DFT results

r2SCAN with HSE06 band edges run on ferroelectric orthorhombic hafnia, Co incorporated on the Hf sublattice (remark: less sure for a partly filled d or f shell; an unsure finite-size correction; the carriers may be the host's own; a charge may not be stable; the host's gap may be too narrow; this method missed its lab check) finished: (5-/3-) defect level above the top of the valence band = 5.71 eV, (5-/3-) defect level below the bottom of the conduction band = 0.37 eV
DFT-r2SCAN run on zircon-type hafnium orthosilicate, Y incorporated on the Hf sublattice complexed with an interstitial H atom, in the q = 0 charge state finished: QTAIM charge of a single Si atom 3.6 Å away from the defect centre = 3.18 e
r2SCAN+rVV10 run on p(2×2) asymmetric-dimer reconstruction of clean Ge(100), Ta atom (bonded to 5 Cl, and to Ge of the surface) of intact adsorbed TaCl5, surface concentration Γ = 0.78 nm⁻² finished: d_min(Ta–Cl) = 2.26 Å, longest Ta–Cl bond = 2.67 Å, r(Ta_ads–Ge_surf) = 2.73 Å, vertical distance above the highest heavy atom of the adsorbate-free surface = 2.3 Å
LAK on r2SCAN geometries run on non-crystalline In–Ga–Zn oxide with [In]:[Ga]:[Zn] = 10:1:1, O atom (bonded to 2 In and 1 Ga; 3.24 Å from the defect) at an O vacancy (charge 0; the missing O was bonded to 2 In and 1 Ga; nearest metals In at 1.7 Å, Ga at 1.8 Å, In at 2.6 Å, Zn at 3.7 Å and Ga at 3.8 Å) (remark: such values missed their lab check; a learned potential made the glass) finished: nuclear quadrupole coupling constant C_Q of ¹⁷O = -4.23 MHz
DFT-HSE06 run on α-aluminum oxide (R-3c, rhombohedral), Ca incorporated on the Al sublattice, charge +2, spin 3/2, about C3 symmetry, nucleus: O with 4 Al at 1.88 to 2.13 Å and 1 O at 2.14 Å, with the most spin, mean of 3 alike (remark: the ground state is unsure) finished: principal component of A(¹⁷O) with the smallest absolute value = 6.69 MHz, intermediate-magnitude principal value of the ¹⁷O hyperfine tensor = 6.75 MHz, largest-magnitude principal value of the ¹⁷O hyperfine tensor = -70.7 MHz, core-polarization contribution to the ¹⁷O isotropic hyperfine coupling constant = 21.7 MHz
optB88-vdW//rev-vdW-DF2 run on HCOOH* → CHOH* + O* on Pt(111) (remark: not checked against measurements) finished: reaction energy for separately adsorbed reactants and products = 0.78 eV
optB88-vdW on rev-vdW-DF2 geometries run on bare RuO2(110) surface, ordered monolayer of the phosphonic acid C6H7O3P (R-PO(OH)2 → RPO3H* + H*, R = phenyl, H* on a surface anion) (remark: not checked against measurements; r2SCAN+rVV10's magnetism here may be an artefact; a small difference, which magnifies errors; at one density or more, without spin, though the layer may be magnetic) finished: differential reaction energy per molecule from 2.55 to 3.40 molecules/nm² (negative = favorable) = -2.3 eV
HSE06-D3(BJ)//r2SCAN+rVV10 with a ωB97M-V cluster correction run on β-Si3N4(0001) with surface group densities of 6.0 nm⁻² for OH and 6.0 nm⁻² for NH, etch step (*N)2(*NH)Si(OH) + H2O(g) → (*N)(*NH)Si(OH)2 + *NH (H2O breaking the Si-N back bond (to *N), with a neighbouring group of the surface as the proton's relay), 1.50 nm² surface cell (remark: not checked against measurements; the surface is metastable, as it has a lower form) finished: energy of adsorption before reaction (negative = favourable) = -0.56 eV, ΔE (separated reactants → product) = 0.72 eV
r2SCAN-D4//ωB97X-D3(BJ) run on SiHCl2 + GeH3Cl abstraction channel of the gas-phase SiHCl3 + GeH3 reaction finished: enthalpy of reaction at 298 K = 48.8 kJ mol⁻¹
r2SCAN with semicore states run on non-crystalline In–Ga–Zn oxide with [In]:[Ga]:[Zn] = 1:3:6, O atom (bonded to 2 Ga and 2 Zn at 1.90 to 2.32 Å), quenched structure 8, no defects (remark: such values missed their lab check; a learned potential made the glass) finished: nuclear quadrupole coupling constant C_Q of ¹⁷O = -3.95 MHz
HSE06 on r2SCAN geometries run on interstitial Ru in amorphous ZrSiO4, q = +1 e, Fermi level in mid-gap, arithmetic mean over the global-minimum sites of the cells (remark: not checked against measurements; a learned potential made the glass) finished: solution energy referenced to the isolated Ru atom = -3.21 eV
r2SCAN+rVV10 run on bare GaN(10-10) surface, N atom (in NH2; bonded to 2 H, and to 2 Ga of the surface) of the adsorbed product of the step NH3 → NH2* + H* (NH3 dissociates at a bond to H), surface concentration Γ = 1.01 nm⁻² (remark: the product may have lower forms) finished: N-H bond distance = 1.02 Å, length of the shortest bond from nitrogen to surface gallium = 2.03 Å, longest N–Ga bond length to the surface = 2.15 Å, vertical distance above the highest heavy atom of the adsorbate-free surface = 1.5 Å
RPBE//r2SCAN+rVV10 run on clean Nb(110) surface after uptake of 9.8 I atoms/nm², removal of one surface atom as NbI(g), 0.92 nm² surface cell (remark: not checked against measurements; a rebuilt layer, which a real surface needn't reach; an upper bound) finished: energy cost of removal at the easiest site found, with any ligands abstracted from the surface = 4.86 eV
r2SCAN+rVV10 run on α-cristobalite SiO2(101) with 4.9 single silanols per nm², band of the C-H stretch of CH2 bonded to C and N (the higher in wavenumber of 2 such; one mode per cell) at the reacting site before the step O-Hf(NEtMe)(OH)2* + H2O → O-Hf(OH)3* + HNEtMe (earlier: Hf(NEtMe)4 binds at O-H and loses NEtMe as HNEtMe, then H2O replaces the grafted group's NEtMe with OH, releasing HNEtMe (twice)), 1.6 nm² cell finished: avg. bond length (stretching bonds) = 1.094 Å, Cartesian IFC between the bonded atoms in the bond direction = 29.2 eV/Å²
DFT-r2SCAN run on a-InZnO (In:Zn = 5:1), In atom (bonded to 5 O and 1 H; to 6 O without the defect; 2.05 Å from the defect) at an O vacancy holding one H (charge +1; as H on metal; the missing O was bonded to 3 In; nearest metals In at 2.0 Å, In at 2.0 Å, In at 2.2 Å, Zn at 3.3 Å and In at 3.6 Å) (remark: such values missed their lab check, which had only other elements; a learned potential made the glass) finished: quadrupole coupling constant C_Q of ¹¹⁵In = -140 MHz, quadrupolar asymmetry parameter η_Q = 0.23
HISS run on regular Si-O bond near the HfO2/Si(001) interface, 0.4 Å into the Si from interface 1, the upper (001) face of Si against HfO2, total charge 0, reaction: Si-O + H2 → Si-H + H-O (remark: one path at one site in one model; not checked against measurements) finished: forward activation energy = 2.27 eV, reverse energy barrier = 0.20 eV, reaction energy, ΔE = 2.07 eV
DFT-r2SCAN run on W(Ta) Σ3 (111)/[1-10] symmetric tilt grain boundary, bcc W host with Ta at the boundary, area per solute atom of 0.70 nm² (remark: only its sign was checked against measurements) finished: ΔW_sep per solute atom (Rice-Wang), solute at the most stable site of either fracture surface, negative for embrittlement = 0.07 eV, change in ideal work of separation per area, solute in its most stable free-surface site on either side = 0.02 J/m^2
PBEsol on r2SCAN+rVV10 geometries run on antipolar o-Hf0.5Zr0.5O2 (100) film (Pbca, freestanding, 6 cation layers thick), bare slab biaxially strained by +1.5%, Hf and Zr on alternating cation planes, indices based on a 10.0 × 5.2 × 5.1 Å unit cell (remark: not checked against measurements; it may have no barrier to the lower form; only metastable) finished: surface formation energy (mean of both faces, relative to the equally strained crystal) = 1.7 J/m^2, excess energy over the strain-free bulk monoclinic polymorph (P21/c) = 555.6 meV per cation, unsigned vacuum potential jump ΔV_vac between opposite faces = 0.00 eV
HSE06-D3(BJ)//r2SCAN+rVV10 run on CoCl2(10-14) + 1 CoCl2 unit, reaction Co* + 2 Cl* + PEt3(g) → CoCl2(PEt3)(g) at the added Co atom (originally bonded to 4 Cl), 1.49 nm² surface cell (remark: not checked against measurements; another spin state is close in energy) finished: overall reaction energy, normalized per atom removed = -0.15 eV
DD-PBE0 on HSE06 geometries run on silicon-I, substitutional Au complexed with an interstitial vanadium atom, charge -1, spin 3/2, about C3v symmetry, nucleus: Au with 4 Si at 2.31 to 2.46 Å and 1 V at 2.61 Å, part of the defect, 2.61 Å from the atom with the most spin (remark: transition-metal guests' couplings missed their lab check; sensitive to the k-mesh) finished: ¹⁹⁷Au Fermi contact term a_iso = 20.8 MHz, axial hyperfine constant b of the ¹⁹⁷Au nucleus (where A∥ = a + 2b) = 1.30 MHz
DFT-r2SCAN run on an extra Cl atom in amorphous Ta50N32O18, in one cell, at the highest saddle of the easiest endless path, with nearby atoms Ta 2.30, Ta 2.33, Ta 2.45, N 2.48, N 2.62, Ta 2.65, Ta 2.90 Å away, without zero-point energy (remark: not checked against measurements; a cell of the glass isn't fully settled; the settled glass's own saddles weren't calculated, which makes the barrier unsure; a most stable site has a host atom moved to another place, and a lower one may have been missed; an unconverged hop may be higher; for H in metallic glasses such barriers are mostly above the measured ones; a learned potential made the glass) finished: diffusion barrier = 5.53 eV
DFT-r2SCAN run on IrAl (Pm-3m, cubic), Br trapped at a vacancy of Al, Br adjacent to 8 Ir and 6 Al (remark: the real crystal is probably full of vacancies, unlike this ideal one) finished: Bader charge on Br = -0.26 e, QTAIM atomic basin volume of Br = 15.1 Å^3
optB88-vdW//rev-vdW-DF2 run on breakup of surface-bound (CH3)2NNH2 into adsorbed N(CH3)2 and NH2 fragments on the (110) face of molybdenum already carrying 1.8 CH2CHCHCH2 per square nanometer, surface cell area 1.12 nm² (remark: the same calculation in rev-vdW-DF2 missed its lab check on clean surfaces' barriers; the layer has a lower arrangement that the search missed) finished: E_TS − E_IS, with the adsorbed reactant as initial state = 0.11 eV, difference in gas-referenced transition-state energy between the covered and clean surfaces (covered − clean) = 0.18 eV
PBEsol ΔSCF on r2SCAN geometries run on w-aluminum nitride, Ge incorporated on the Al sublattice complexed with Si incorporated on the Al sublattice, charge -2, atom: Si with 4 N at 1.65 to 1.81 Å, part of the defect (remark: such values missed their lab check; the frozen core may make Si's shifts 10 to 20% too large) finished: Si 2p core-level binding energy shift relative to substitutional Si on the Al site in charge state +1 = -1.87 eV